1. the reaction Si3H8* → SiH3SiHSiH3* + H* on Ni-terminated δ-Ni2Si(100) (axes b < a < c) precovered with 2.9 PF3 per nm², 1.05 nm² cell: harmonic transition-state theory on RPBE//rev-vdW-DF2 (remark: the layer rearranges into a higher form than its reference, and a lower one may exist) log10(sr) at 300 °C, with sr the reactive sticking coefficient without blocking by the layer 0.0
2. decomposition of adsorbed Ru(acac)3 to adsorbed Ru(acac)2 and adsorbed acetylacetonate on the ruthenium (101̄5) surface precovered with 8.9 hydrogen atoms per square nanometer, 1.69 nm² cell, acac: acetylacetonate: harmonic transition-state theory on RPBE//rev-vdW-DF2 (remark: may be too fast, as any rise to the separated fragments isn't counted) log10(sr) at 300 °C, with sr the reactive sticking coefficient without blocking by the layer -22.1
3. reaction N2H4* → 2 NH2* on Ir(211) precovered with 1.6 (MeCp) per nm², 1.82 nm² of surface per periodic cell: harmonic transition-state theory on r²SCAN+rVV10//rev-vdW-DF2 (remark: the same calculation in rev-vdW-DF2 missed its lab check on clean surfaces' barriers; any barrier to entering the layer is left out) log10(sr) at 300 °C, with sr the reactive sticking coefficient without blocking by the layer 0.0
4. SiH₂Cl₂* → SiHCl₂* + H* on CoSi₂(111), Si-terminated, 3.4 acac nm⁻² precoverage, 1.49 nm² cell, acac: acetylacetonate: harmonic transition-state theory on r²SCAN+rVV10//rev-vdW-DF2 (remark: the same calculation in rev-vdW-DF2 missed its lab check on clean surfaces' barriers; the layer has a lower arrangement that the search missed; the surface itself rearranges; counts from the reactant's rearranged layer; the top may be too high, as its layer is in a higher form than the reactant's) log10(sr) at 300 °C, with sr the reactive sticking coefficient without blocking by the layer -19.2
5. elementary step Mo(CO)₆* → Mo(CO)₅* + CO* on Mo(321) at an H precoverage of 10.8 nm⁻², 1.67 nm² of surface per periodic cell: harmonic transition-state theory on rev-vdW-DF2 (remark: this method missed its lab check on clean surfaces' barriers; the saddle has no imaginary mode on a rigid slab; may be too fast, as any rise to the separated fragments isn't counted) log10(sr) at 300 °C, with sr the reactive sticking coefficient without blocking by the layer 0.0
6. H abstraction from H₂O₂* forming OOH* and H* on Rh(111) functionalized with 1.9 acac per nm², 1.57 nm² cell, acac: acetylacetonate: harmonic transition-state theory on rev-vdW-DF2 (remark: this method missed its lab check on clean surfaces' barriers; any barrier to entering the layer is left out; only an estimate, as no saddle converged; may be too fast, as any rise to the separated fragments isn't counted; a reactant or product has no intact minimum; further bonds break past the saddle) log10(sr) at 300 °C, with sr the reactive sticking coefficient without blocking by the layer -0.4
7. the reaction SiH3N(CH3)2* → N(CH3)2* + SiH3* on Si-terminated NiSi2(111) precovered with 5.2 CH2CHCH2 per nm², 1.15 nm² cell: harmonic transition-state theory on rev-vdW-DF2 (remark: this method missed its lab check on clean surfaces' barriers; the layer has a lower arrangement that the search missed; the barrier may be too high, as the path starts above the reactants' lowest state; the surface itself rearranges; the search may have missed a lower arrangement of the layer; the path may rise further; only an estimate, as no saddle converged; may be too fast, as any rise to the separated fragments isn't counted) log10(sr) at 300 °C, with sr the reactive sticking coefficient without blocking by the layer -24.1
8. H loss from adsorbed Rh(CH₂CHCH₂)(CO)₂ to give Rh(CH₂CHCH)(CO)₂* and H* on the Al/Rh termination of RhAl(110) after preadsorption of 2.0 CH₃CH(CH₂)CH₃/nm², 1.01 nm² of surface per periodic cell: harmonic transition-state theory on r²SCAN+rVV10//rev-vdW-DF2 (remark: the same calculation in rev-vdW-DF2 missed its lab check on clean surfaces' barriers; the barrier may be too high, as the path starts above the reactants' lowest state; may be too fast, as any rise to the separated fragments isn't counted) log10(sr) at 300 °C, with sr the reactive sticking coefficient without blocking by the layer 0.0
9. cleavage of SiH₂Cl₂* into SiH₂Cl* + Cl* on a TaSi₂(101̄2) slab terminated by Si and pre-covered by 7.9 CH₃O per nm², 1.53 nm² of surface per periodic cell: harmonic transition-state theory on optB88-vdW//rev-vdW-DF2 (remark: the same calculation in rev-vdW-DF2 missed its lab check on clean surfaces' barriers; the layer has a lower arrangement that the search missed; the saddle has no imaginary mode on a rigid slab; the surface itself rearranges; counts from the reactant's rearranged layer; the top may be too high, as its layer is in a higher form than the reactant's; the search may have missed a lower arrangement of the layer; may include a further rebuilding of the surface; a lower path, on which other bonds change too, may exist; the barrier may be too low, as DFT didn't follow the whole path) log10(sr) at 300 °C, with sr the reactive sticking coefficient without blocking by the layer -9.9
10. MoO₂Cl₂* → MoOCl₂* + O* on Si-terminated Mo₃Si(110) with 8.9 Si/nm² preadsorbed, 1.35 nm² of surface per periodic cell: harmonic transition-state theory on r²SCAN+rVV10//rev-vdW-DF2 (remark: the same calculation in rev-vdW-DF2 missed its lab check on clean surfaces' barriers; may be too fast, as any rise to the separated fragments isn't counted) log10 of the reactive sticking coefficient at 300 °C 0.0
11. surface step Al(CH₃)₂Cl(ads) → Al(CH₃)Cl(ads) + CH₃(ads) on Al-terminated θ-CuAl₂(001) with a preadsorbed hfac coverage of 2.2 nm⁻², 1.83 nm² cell, hfac: hexafluoroacetylacetonate: harmonic transition-state theory on rev-vdW-DF2 (remark: this method missed its lab check on clean surfaces' barriers; the layer has a lower arrangement that the search missed; counts from the reactant's rearranged layer; the top may be too high, as its layer is in a higher form than the reactant's; the search may have missed a lower arrangement of the layer; may be too fast, as any rise to the separated fragments isn't counted) log10(sr) at 300 °C, with sr the reactive sticking coefficient without blocking by the layer -4.2
12. surface reaction Si₃H₈* → SiH₃SiHSiH₃* + H* on CsCl-type RuSi (110), Ru/Si-terminated, carrying 12.3 O per nm² beforehand, 0.97 nm² of surface per periodic cell: harmonic transition-state theory on r²SCAN+rVV10//rev-vdW-DF2 (remark: the same calculation in rev-vdW-DF2 missed its lab check on clean surfaces' barriers; the layer has a lower arrangement that the search missed; the barrier may be too high, as the path starts above the reactants' lowest state; the surface itself rearranges; counts from the reactant's rearranged layer; the top may be too high, as its layer is in a higher form than the reactant's; the search may have missed a lower arrangement of the layer; may include a further rebuilding of the surface; a lower path, on which other bonds change too, may exist; any barrier to entering the layer is left out) log10(sr) at 300 °C, with sr the reactive sticking coefficient without blocking by the layer -5.9
13. Al(CH₃)₂Cl* → Al(CH₃)₂* + Cl* on Al-precovered Al/Ir-terminated IrAl(110) (3.9 Al/nm²), 1.02 nm² of surface per periodic cell: harmonic transition-state theory on rev-vdW-DF2 (remark: this method missed its lab check on clean surfaces' barriers; may be too fast, as any rise to the separated fragments isn't counted) log10 of the reactive sticking coefficient at 300 °C 0.0
14. the reaction NiCp(NO)* → Ni(Cp)* + NO* on Al/Ni-terminated NiAl(110) precovered with 22.4 Ni per nm², 0.94 nm² cell: harmonic transition-state theory on r²SCAN+rVV10//rev-vdW-DF2 (remark: the same calculation in rev-vdW-DF2 missed its lab check on clean surfaces' barriers; the surface itself rearranges; may include the slab's own magnetism; the layer rearranges into a higher form than its reference, and a lower one may exist; may be too fast, as any rise to the separated fragments isn't counted) log10 of the reactive sticking coefficient at 300 °C 0.0
15. SiH₄* → SiH₃* + H* on Co/Si-terminated CoSi(100) with 3.2 Me-amd per nm², 1.56 nm² cell, Me-amd: N,N'-dimethylacetamidinate: harmonic transition-state theory on r²SCAN+rVV10//rev-vdW-DF2 (remark: the same calculation in rev-vdW-DF2 missed its lab check on clean surfaces' barriers; the layer has a lower arrangement that the search missed; the slab's lower magnetic state isn't used) log10(sr) at 300 °C, with sr the reactive sticking coefficient without blocking by the layer 0.0
16. cleavage of AlH(CH₃)₂* into Al(CH₃)₂* + H* on an Al₃Ta(110) slab terminated by Al and pre-covered by 3.6 N(CH₃)₂ per nm², 1.4 nm² of surface per periodic cell: harmonic transition-state theory on RPBE//rev-vdW-DF2 log10(sr) at 300 °C, with sr the reactive sticking coefficient without blocking by the layer -13.3